Simulation summary

With RPBE-D3//r²SCAN+rVV10, we obtain for (N,N'-diisopropylacetamidinato)copper dimer adsorbed on α-cristobalite SiO2(101) with 4.9 single silanols per nm² (coverage 0.61 per nm², intact) (remark: the same calculation in r2SCAN+rVV10 missed its lab check) an E_ads (negative for stable adsorption) of -1.60 eV.